Simulation summary

## interface between crystalline V3Pt and amorphous Al2O3, with 2 interfacial O atoms per nm²
r2SCAN with HSE06 band edges results
remark: a learned potential made the glass; doubtful
EF − Ev at the interface: 4.374 eV

## amorphous ScYO3 on 4H-SiC
r2SCAN with hybrid band edges results
remark: a learned potential made the glass
valence band offset Ev(4H-SiC) − Ev(ScYO3): 2.399 eV

## interface between largely disordered Au3Zr and amorphous ZrO2, with 2 interfacial O atoms per nm²
r2SCAN with HSE06 band edges results
remark: a learned potential made the glass; doubtful
EF − Ev at the interface: 3.763 eV

## crystalline NbRu on amorphous Al2O3 with 2 O/nm² between them
r2SCAN with HSE06 band edges results
remark: a learned potential made the glass; doubtful
EF − Ev at the interface: 4.034 eV

## amorphous AlPO4/4H-SiC interface
r2SCAN with hybrid band edges results
remark: a learned potential made the glass
valence band offset Ev(4H-SiC) − Ev(AlPO4): 2.503 eV

## crystalline ZrN on amorphous HfSiO4 with 4.5 O/nm² between them
r2SCAN with HSE06 band edges results
remark: a learned potential made the glass; doubtful
EF − Ev at the interface: 4.278 eV

## interface between crystalline V3AlN4 and amorphous ZrO2, with 4.5 interfacial O atoms per nm²
r2SCAN with HSE06 band edges results
remark: a learned potential made the glass; doubtful
EF − Ev at the interface: 2.99 eV

## crystalline W3Ir on amorphous ZrO2 with 4.5 O/nm² between them
r2SCAN with HSE06 band edges results
remark: a learned potential made the glass; doubtful
EF − Ev at the interface: 3.316 eV

## interface between Ir3Hf and amorphous SiO2
r2SCAN with HSE06 band edges results
remark: a learned potential made the glass; doubtful
EF − Ev at the interface: 4.917 eV

## amorphous P0.7Sc0.3O2.2 on GaN
r2SCAN with hybrid band edges results
remark: a learned potential made the glass
valence band offset Ev(GaN) − Ev(P0.7Sc0.3O2.2): 1.305 eV

## amorphous Ta0.9Ga0.1O2.4/4H-SiC interface
r2SCAN with hybrid band edges results
remark: a learned potential made the glass
valence band offset Ev(4H-SiC) − Ev(Ta0.9Ga0.1O2.4): 2.243 eV

## interface between GaMo and amorphous Al2O3
r2SCAN with HSE06 band edges results
remark: a learned potential made the glass; doubtful
EF − Ev at the interface: 4.152 eV

## interface between Al and amorphous Al2O3
r2SCAN with HSE06 band edges results
remark: a learned potential made the glass; doubtful
EF − Ev at the interface: 4.605 eV

## Nb3Cu on amorphous SiO2
r2SCAN with HSE06 band edges results
remark: a learned potential made the glass; doubtful
EF − Ev at the interface: 5.181 eV

## interface between Lu3Si and amorphous HfO2
r2SCAN with HSE06 band edges results
remark: a learned potential made the glass; doubtful
EF − Ev at the interface: 4.555 eV

## amorphous Sc2Zr2O7/GaN interface
r2SCAN with hybrid band edges results
remark: a learned potential made the glass
valence band offset Ev(GaN) − Ev(Sc2Zr2O7): 1.017 eV

## interface between Mg3Hf and amorphous HfO2
r2SCAN with HSE06 band edges results
remark: a learned potential made the glass; doubtful
EF − Ev at the interface: 4.557 eV

## crystalline Hf on amorphous HfSiO4 with 4.5 O/nm² between them
r2SCAN with HSE06 band edges results
remark: a learned potential made the glass; doubtful
EF − Ev at the interface: 4.775 eV

## interface between crystalline Ta3Ag and amorphous Al2O3, with 7 interfacial O atoms per nm²
r2SCAN with HSE06 band edges results
remark: a learned potential made the glass; doubtful
EF − Ev at the interface: 4.089 eV

## amorphous Al0.6Ti0.4O1.7 on GaN
r2SCAN with hybrid band edges results
remark: a learned potential made the glass
valence band offset Ev(GaN) − Ev(Al0.6Ti0.4O1.7): 1.17 eV

## crystalline Ti3MoC4 on amorphous ZrO2
r2SCAN with HSE06 band edges results
remark: a learned potential made the glass; doubtful
EF − Ev at the interface: 3.605 eV

## crystalline NbPd on amorphous ZrO2 with 4.5 O/nm² between them
r2SCAN with HSE06 band edges results
remark: a learned potential made the glass; doubtful
EF − Ev at the interface: 3.681 eV

## interface between crystalline Hf3AlN4 and amorphous Al2O3, with 4.5 interfacial O atoms per nm²
r2SCAN with HSE06 band edges results
remark: a learned potential made the glass; doubtful
EF − Ev at the interface: 4.541 eV

## amorphous Ge0.7Ga0.3O1.85 on 4H-SiC
r2SCAN with hybrid band edges results
remark: a learned potential made the glass
valence band offset Ev(4H-SiC) − Ev(Ge0.7Ga0.3O1.85): 3.276 eV

## interface between Co3Ti and amorphous ZrO2
r2SCAN with HSE06 band edges results
remark: a learned potential made the glass; doubtful
EF − Ev at the interface: 3.819 eV

## interface between Ru3Zr and amorphous SiO2
r2SCAN with HSE06 band edges results
remark: a learned potential made the glass; doubtful
EF − Ev at the interface: 5.133 eV

## interface between LuTa and amorphous HfSiO4
r2SCAN with HSE06 band edges results
remark: a learned potential made the glass; doubtful
EF − Ev at the interface: 5.07 eV

## amorphous Er2Si2O7 on GaN
r2SCAN with hybrid band edges results
remark: a learned potential made the glass; 4f levels left out
valence band offset Ev(GaN) − Ev(Er2Si2O7): 1.436 eV

## Ti2CCl2–1L BiOCl interface
r2SCAN+rVV10 with HSE06 band edges results
remark: this method failed a lab check: a barrier's change between two contacts, against spectra
EF − Ev at the interface: 3.516 eV

## interface between largely disordered Sr and amorphous ZrO2, with 7 interfacial O atoms per nm²
r2SCAN with HSE06 band edges results
remark: a learned potential made the glass; doubtful
EF − Ev at the interface: 4.365 eV

## amorphous Ga0.8Al0.2O0.91N0.39/4H-SiC interface
r2SCAN with hybrid band edges results
remark: a learned potential made the glass
valence band offset Ev(4H-SiC) − Ev(Ga0.8Al0.2O0.91N0.39): 1.491 eV

## interface between Nb3W and amorphous Al2O3
r2SCAN with HSE06 band edges results
remark: a learned potential made the glass; doubtful
EF − Ev at the interface: 4.504 eV